Simulation summary

G0W0@ωB97X-D3(BJ)//ωB97X-D3(BJ) gives gaseous Mo(tBu)F5 (name: (tert-butyl)pentafluoromolybdenum) (remark: not checked against measurements) a vertical ionization energy from occupied level 13 (counted from the HOMO, degenerate levels as one) of 17.0 eV, a vertical ionization energy from occupied level 14 (counted from the HOMO, degenerate levels as one) of 17.2 eV, a vertical ionization energy from occupied level 15 (counted from the HOMO, degenerate levels as one) of 17.8 eV, a vertical ionization energy from occupied level 16 (counted from the HOMO, degenerate levels as one) of 19.0 eV, a vertical ionization energy from occupied level 17 (counted from the HOMO, degenerate levels as one) of 23.1 eV and a vertical ionization energy from occupied level 18 (counted from the HOMO, degenerate levels as one) of 26.2 eV.
G0W0@ωB97X-D3(BJ)//ωB97X-D3(BJ) gives gaseous GaCl(OMe) (name: chloro(methoxo)gallium) (remark: not checked against measurements) a vertical ionization energy from occupied level 13 (counted from the HOMO, degenerate levels as one) of 24.5 eV, a vertical ionization energy from occupied level 14 (counted from the HOMO, degenerate levels as one) of 24.8 eV, a vertical ionization energy from occupied level 15 (counted from the HOMO, degenerate levels as one) of 27.0 eV, a vertical ionization energy from occupied level 16 (counted from the HOMO, degenerate levels as one) of 27.1 eV and a vertical ionization energy from occupied level 17 (counted from the HOMO, degenerate levels as one) of 30.8 eV.
G0W0@ωB97X-D3(BJ)//ωB97X-D3(BJ) predicts that gaseous Ta(NtBu)(NEtMe)2 (name: (tert-butylimido)bis(ethylmethylamido)tantalum) (remark: not checked against measurements) has a vertical ionization energy from occupied level 13 (counted from the HOMO, degenerate levels as one) of 13.4 eV, a vertical ionization energy from occupied level 14 (counted from the HOMO, degenerate levels as one) of 13.9 eV, a vertical ionization energy from occupied level 15 (counted from the HOMO, degenerate levels as one) of 14.0 eV, a vertical ionization energy from occupied level 16 (counted from the HOMO, degenerate levels as one) of 14.7 eV, a vertical ionization energy from occupied level 17 (counted from the HOMO, degenerate levels as one) of 14.7 eV and a vertical ionization energy from occupied level 18 (counted from the HOMO, degenerate levels as one) of 15.2 eV.
G0W0@ωB97X-D3(BJ)//ωB97X-D3(BJ) gives gaseous Ir(CO)3 (name: tricarbonyliridium) (remark: not checked against measurements) a vertical ionization energy from occupied level 13 (counted from the HOMO, degenerate levels as one) of 19.9 eV and a vertical ionization energy from occupied level 14 (counted from the HOMO, degenerate levels as one) of 35.2 eV.
G0W0@ωB97X-D3(BJ)//ωB97X-D3(BJ) gives gaseous WOBr3 (name: tribromooxotungsten) (remark: not checked against measurements) a vertical ionization energy from occupied level 13 (counted from the HOMO, degenerate levels as one) of 14.5 eV, a vertical ionization energy from occupied level 14 (counted from the HOMO, degenerate levels as one) of 24.3 eV, a vertical ionization energy from occupied level 15 (counted from the HOMO, degenerate levels as one) of 24.7 eV and a vertical ionization energy from occupied level 16 (counted from the HOMO, degenerate levels as one) of 29.1 eV.
G0W0@ωB97X-D3(BJ)//ωB97X-D3(BJ) predicts that gaseous Si(NMe2)3(OEt) (name: tris(dimethylamino)(ethoxy)silane) has a vertical ionization energy from occupied level 13 (counted from the HOMO, degenerate levels as one) of 15.7 eV, a vertical ionization energy from occupied level 14 (counted from the HOMO, degenerate levels as one) of 16.2 eV, a vertical ionization energy from occupied level 15 (counted from the HOMO, degenerate levels as one) of 16.4 eV and a vertical ionization energy from occupied level 16 (counted from the HOMO, degenerate levels as one) of 17.5 eV.
G0W0@ωB97X-D3(BJ)//ωB97X-D3(BJ) gives gaseous SiF3(StBu) (name: (tert-butanethiolato)trifluorosilane) a vertical ionization energy from occupied level 13 (counted from the HOMO, degenerate levels as one) of 16.6 eV, a vertical ionization energy from occupied level 14 (counted from the HOMO, degenerate levels as one) of 17.1 eV, a vertical ionization energy from occupied level 15 (counted from the HOMO, degenerate levels as one) of 18.1 eV, a vertical ionization energy from occupied level 16 (counted from the HOMO, degenerate levels as one) of 18.7 eV and a vertical ionization energy from occupied level 17 (counted from the HOMO, degenerate levels as one) of 20.0 eV.
G0W0@ωB97X-D3(BJ)//ωB97X-D3(BJ) gives gaseous Hf(NMe2)2(OH) (name: bis(dimethylamido)(hydroxo)hafnium) (remark: not checked against measurements) a vertical ionization energy from occupied level 13 (counted from the HOMO, degenerate levels as one) of 15.4 eV, a vertical ionization energy from occupied level 14 (counted from the HOMO, degenerate levels as one) of 15.8 eV, a vertical ionization energy from occupied level 15 (counted from the HOMO, degenerate levels as one) of 16.5 eV, a vertical ionization energy from occupied level 16 (counted from the HOMO, degenerate levels as one) of 19.8 eV, a vertical ionization energy from occupied level 17 (counted from the HOMO, degenerate levels as one) of 22.7 eV and a vertical ionization energy from occupied level 18 (counted from the HOMO, degenerate levels as one) of 27.0 eV.
G0W0@ωB97X-D3(BJ)//ωB97X-D3(BJ) gives gaseous VCl3(OEt) (name: trichloro(ethoxo)vanadium) (remark: not checked against measurements) a vertical ionization energy from occupied level 13 (counted from the HOMO, degenerate levels as one) of 13.4 eV, a vertical ionization energy from occupied level 14 (counted from the HOMO, degenerate levels as one) of 13.6 eV, a vertical ionization energy from occupied level 15 (counted from the HOMO, degenerate levels as one) of 14.3 eV, a vertical ionization energy from occupied level 16 (counted from the HOMO, degenerate levels as one) of 14.5 eV, a vertical ionization energy from occupied level 17 (counted from the HOMO, degenerate levels as one) of 15.3 eV and a vertical ionization energy from occupied level 18 (counted from the HOMO, degenerate levels as one) of 15.3 eV.
G0W0@ωB97X-D3(BJ)//ωB97X-D3(BJ) gives gaseous Mo(iPrCp)2 (name: bis(isopropylcyclopentadienyl)molybdenum) (remark: not checked against measurements) a vertical ionization energy from occupied level 13 (counted from the HOMO, degenerate levels as one) of 12.3 eV, a vertical ionization energy from occupied level 14 (counted from the HOMO, degenerate levels as one) of 12.9 eV, a vertical ionization energy from occupied level 15 (counted from the HOMO, degenerate levels as one) of 13.3 eV, a vertical ionization energy from occupied level 16 (counted from the HOMO, degenerate levels as one) of 13.5 eV, a vertical ionization energy from occupied level 17 (counted from the HOMO, degenerate levels as one) of 13.6 eV and a vertical ionization energy from occupied level 18 (counted from the HOMO, degenerate levels as one) of 14.2 eV.
G0W0@ωB97X-D3(BJ)//ωB97X-D3(BJ) predicts that gaseous BMe2(NEt2) (name: (diethylamino)dimethylborane) has a vertical ionization energy from occupied level 13 (counted from the HOMO, degenerate levels as one) of 17.1 eV and a vertical ionization energy from occupied level 14 (counted from the HOMO, degenerate levels as one) of 19.7 eV.
G0W0@ωB97X-D3(BJ)//ωB97X-D3(BJ) gives gaseous YCl3(NHMe2) (name: trichloro(dimethylamine)yttrium) (remark: not checked against measurements) a vertical ionization energy from occupied level 13 (counted from the HOMO, degenerate levels as one) of 23.7 eV, a vertical ionization energy from occupied level 14 (counted from the HOMO, degenerate levels as one) of 24.4 eV, a vertical ionization energy from occupied level 15 (counted from the HOMO, degenerate levels as one) of 30.1 eV and a vertical ionization energy from occupied level 16 (counted from the HOMO, degenerate levels as one) of 33.0 eV.
G0W0@ωB97X-D3(BJ)//ωB97X-D3(BJ) gives gaseous RuF3 (name: ruthenium trifluoride) (remark: not checked against measurements) a vertical ionization energy from occupied level 13 (counted from the HOMO, degenerate levels as one) of 17.2 eV, a vertical ionization energy from occupied level 14 (counted from the HOMO, degenerate levels as one) of 17.3 eV, a vertical ionization energy from occupied level 15 (counted from the HOMO, degenerate levels as one) of 17.8 eV, a vertical ionization energy from occupied level 16 (counted from the HOMO, degenerate levels as one) of 35.5 eV and a vertical ionization energy from occupied level 17 (counted from the HOMO, degenerate levels as one) of 36.3 eV.
G0W0@ωB97X-D3(BJ)//ωB97X-D3(BJ) predicts that gaseous MoCl(CO)4 (name: tetracarbonylchloromolybdenum) (remark: not checked against measurements) has a vertical ionization energy from occupied level 13 (counted from the HOMO, degenerate levels as one) of 16.8 eV, a vertical ionization energy from occupied level 14 (counted from the HOMO, degenerate levels as one) of 19.2 eV, a vertical ionization energy from occupied level 15 (counted from the HOMO, degenerate levels as one) of 19.6 eV, a vertical ionization energy from occupied level 16 (counted from the HOMO, degenerate levels as one) of 19.8 eV, a vertical ionization energy from occupied level 17 (counted from the HOMO, degenerate levels as one) of 23.8 eV and a vertical ionization energy from occupied level 18 (counted from the HOMO, degenerate levels as one) of 35.1 eV.
G0W0@ωB97X-D3(BJ)//ωB97X-D3(BJ) predicts that gaseous RhO3 (name: rhodium trioxide) (remark: not checked against measurements; spin-contaminated) has a vertical ionization energy from occupied level 13 (counted from the HOMO, degenerate levels as one) of 17.2 eV, a vertical ionization energy from occupied level 14 (counted from the HOMO, degenerate levels as one) of 29.3 eV and a vertical ionization energy from occupied level 15 (counted from the HOMO, degenerate levels as one) of 30.9 eV.
G0W0@ωB97X-D3(BJ)//ωB97X-D3(BJ) predicts that gaseous Mo(C2H4)(CO)5 (name: pentacarbonyl(ethylene)molybdenum) (remark: not checked against measurements) has a vertical ionization energy from occupied level 13 (counted from the HOMO, degenerate levels as one) of 19.1 eV, a vertical ionization energy from occupied level 14 (counted from the HOMO, degenerate levels as one) of 20.0 eV, a vertical ionization energy from occupied level 15 (counted from the HOMO, degenerate levels as one) of 24.8 eV and a vertical ionization energy from occupied level 16 (counted from the HOMO, degenerate levels as one) of 34.5 eV.
G0W0@ωB97X-D3(BJ)//ωB97X-D3(BJ) predicts that gaseous AlH(nPr) (name: hydrido(propyl)aluminium) (remark: not checked against measurements) has a vertical ionization energy from occupied level 13 (counted from the HOMO, degenerate levels as one) of 22.0 eV and a vertical ionization energy from occupied level 14 (counted from the HOMO, degenerate levels as one) of 24.9 eV.
G0W0@ωB97X-D3(BJ)//ωB97X-D3(BJ) gives gaseous ZrCl3(OAc) (name: (acetato)trichlorozirconium) (remark: not checked against measurements) a vertical ionization energy from occupied level 13 (counted from the HOMO, degenerate levels as one) of 17.4 eV, a vertical ionization energy from occupied level 14 (counted from the HOMO, degenerate levels as one) of 17.7 eV, a vertical ionization energy from occupied level 15 (counted from the HOMO, degenerate levels as one) of 19.5 eV, a vertical ionization energy from occupied level 16 (counted from the HOMO, degenerate levels as one) of 24.3 eV, a vertical ionization energy from occupied level 17 (counted from the HOMO, degenerate levels as one) of 24.5 eV and a vertical ionization energy from occupied level 18 (counted from the HOMO, degenerate levels as one) of 25.2 eV.
G0W0@ωB97X-D3(BJ)//ωB97X-D3(BJ) predicts that gaseous Ru(C2H4)(CO)4 (name: tetracarbonyl(ethylene)ruthenium) (remark: not checked against measurements) has a vertical ionization energy from occupied level 13 (counted from the HOMO, degenerate levels as one) of 16.7 eV, a vertical ionization energy from occupied level 14 (counted from the HOMO, degenerate levels as one) of 16.8 eV, a vertical ionization energy from occupied level 15 (counted from the HOMO, degenerate levels as one) of 18.9 eV, a vertical ionization energy from occupied level 16 (counted from the HOMO, degenerate levels as one) of 19.3 eV, a vertical ionization energy from occupied level 17 (counted from the HOMO, degenerate levels as one) of 19.4 eV and a vertical ionization energy from occupied level 18 (counted from the HOMO, degenerate levels as one) of 19.6 eV.
G0W0@ωB97X-D3(BJ)//ωB97X-D3(BJ) predicts that gaseous CoOBr2 (name: dibromooxocobalt) (remark: not checked against measurements) has a vertical ionization energy from occupied level 13 (counted from the HOMO, degenerate levels as one) of 13.6 eV, a vertical ionization energy from occupied level 14 (counted from the HOMO, degenerate levels as one) of 13.8 eV, a vertical ionization energy from occupied level 15 (counted from the HOMO, degenerate levels as one) of 14.7 eV, a vertical ionization energy from occupied level 16 (counted from the HOMO, degenerate levels as one) of 14.9 eV, a vertical ionization energy from occupied level 17 (counted from the HOMO, degenerate levels as one) of 15.0 eV and a vertical ionization energy from occupied level 18 (counted from the HOMO, degenerate levels as one) of 16.0 eV.
G0W0@ωB97X-D3(BJ)//ωB97X-D3(BJ) gives gaseous V(NEtMe)4 (name: tetrakis(ethylmethylamido)vanadium) (remark: not checked against measurements) a vertical ionization energy from occupied level 13 (counted from the HOMO, degenerate levels as one) of 13.9 eV, a vertical ionization energy from occupied level 14 (counted from the HOMO, degenerate levels as one) of 14.4 eV, a vertical ionization energy from occupied level 15 (counted from the HOMO, degenerate levels as one) of 15.3 eV, a vertical ionization energy from occupied level 16 (counted from the HOMO, degenerate levels as one) of 15.6 eV, a vertical ionization energy from occupied level 17 (counted from the HOMO, degenerate levels as one) of 15.8 eV and a vertical ionization energy from occupied level 18 (counted from the HOMO, degenerate levels as one) of 16.2 eV.
G0W0@ωB97X-D3(BJ)//ωB97X-D3(BJ) gives gaseous ReO2(OH) (name: hydroxodioxorhenium) (remark: not checked against measurements) a vertical ionization energy from occupied level 13 (counted from the HOMO, degenerate levels as one) of 32.6 eV.
G0W0@ωB97X-D3(BJ)//ωB97X-D3(BJ) predicts that gaseous MoCl5(NHMe2) (name: pentachloro(dimethylamine)molybdenum) (remark: not checked against measurements) has a vertical ionization energy from occupied level 13 (counted from the HOMO, degenerate levels as one) of 14.0 eV, a vertical ionization energy from occupied level 14 (counted from the HOMO, degenerate levels as one) of 14.3 eV, a vertical ionization energy from occupied level 15 (counted from the HOMO, degenerate levels as one) of 14.3 eV, a vertical ionization energy from occupied level 16 (counted from the HOMO, degenerate levels as one) of 14.9 eV, a vertical ionization energy from occupied level 17 (counted from the HOMO, degenerate levels as one) of 16.3 eV and a vertical ionization energy from occupied level 18 (counted from the HOMO, degenerate levels as one) of 17.0 eV.
G0W0@ωB97X-D3(BJ)//ωB97X-D3(BJ) predicts that gaseous Cu(OEt) (name: ethoxocopper) (remark: not checked against measurements) has a vertical ionization energy from occupied level 13 (counted from the HOMO, degenerate levels as one) of 28.8 eV.